Fe2NiPd [No. 129] / DFT-PBEsol / formation energy per atom: 0.00 eV atom⁻¹